First-principles data

When Nb4B2SnP [#187] is calculated with WC, the DOS near EF (about ±0.2 eV) is 0.387 states/eV per atom. We ran vdW-DF-C09 on LiBa2NbO6 [Fm-3m] (remark: doubtful: a missing or small moment may come from starting with too little spin, or none) and found that its DOS near EF (about ±0.2 eV) is 1.247 states/eV per atom.